CaTiTeO6 (P312), (0001) surface by r²SCAN => valence band maximum below the vacuum level 5.7 eV
Cu3Hf2Ta2O12 (Pn-3), (100) surface by r²SCAN+U => valence band maximum below the vacuum level 6.0 eV
(110)-oriented BeWO4 surface (Pm-3n) by r²SCAN => valence band maximum below the vacuum level 8.0 eV
(100)-oriented CoSiTe surface (P2_1/c), no spin by r²SCAN+rVV10 => valence band maximum below the vacuum level 5.1 eV
(10-10)-oriented AgCoO2 surface (P6_3/mmc), no spin by r²SCAN+U+rVV10 => valence band maximum below the vacuum level 5.1 eV
AcWN3 (R3c), (11-20) surface by r²SCAN => valence band maximum below the vacuum level 5.0 eV
(001)-oriented La2CuO4 surface (Cmce) by r²SCAN+U+rVV10 => valence band maximum below the vacuum level 4.9 eV
(001)-oriented Lu4In2Se7 surface (P2_1/m) by r²SCAN+rVV10 => valence band maximum below the vacuum level 5.5 eV
(100)-oriented Ba2ScSbO3 surface (P4/nmm) by r²SCAN+rVV10 => valence band maximum below the vacuum level 2.4 eV
(103)-oriented Sr3Fe2TiO8 surface (P4/mmm) by r²SCAN+U => valence band maximum below the vacuum level 5.3 eV
(001)-oriented Ba2OTe surface (P4/nmm) by r²SCAN+rVV10 => valence band maximum below the vacuum level 4.1 eV
(010)-oriented Al7As4PS3 surface (Pmc2_1) by r²SCAN+rVV10 => valence band maximum below the vacuum level 6.2 eV
KNdTe2 (R-3m), (10-14) surface by r²SCAN (remark: 4f levels left out) => valence band maximum below the vacuum level 4.8 eV
(001)-oriented LaOI surface (P4/nmm) by r²SCAN => valence band maximum below the vacuum level 6.8 eV
(001)-oriented Ge2Si surface (Pmma) by r²SCAN => valence band maximum below the vacuum level 4.8 eV
Zn3(BO3)2 (Pnnm), (011) surface by r²SCAN => valence band maximum below the vacuum level 6.4 eV